Computed values

[r2SCAN-D4/SMD//B3LYP-D4] the aqueous cleavage of the Ti-O bond of TiF3-OSi(OH)3 (a cluster model of a silicate of Ti) by water, 3 further explicit waters, in pure water, hydrolysis (remark: this method missed its lab check; rough, as its top isn't a saddle; the metal has fewer neighbors than in many solids, so may react far more easily than its film; the metal may hold too few waters; ωB97M-V's barriers on metals are below measured ones; forms with a further bridge, which can be much lower, were left out): Δ‡G at 25 °C (greatest increase from the reactants or any preceding local minimum) = 39.2 kJ mol⁻¹, base-10 logarithm of the per-bond Eyring rate (s⁻¹) in neat water at 25 °C = 5.9